bare α-Al2O3(1-102), ordered monolayer of the phosphonic acid C8H19O3P (R-PO(OH)2 → RPO3H* + H*, R = octyl, H* on a surface anion) by rev-vdW-DF2 (remark: not checked against measurements; a small difference, which magnifies errors; at one density or more, protons moved, so the layer isn't quite the equation's product) -> reaction energy ΔEr per molecule inserted into the monolayer (from 2.74 to 4.11 molecules/nm², negative if downhill) -4.6 eV
bare tetragonal SrTiO3(001), TiO2-ended, ordered monolayer of the amine C12H27N (R-NH2 → RNH2*, R = dodecyl) by r2SCAN+rVV10 on rev-vdW-DF2 geometries (remark: not checked against measurements; a small difference, which magnifies errors) -> reaction energy ΔEr per molecule inserted into the monolayer (from 3.30 to 4.95 molecules/nm², negative if downhill) -1.8 eV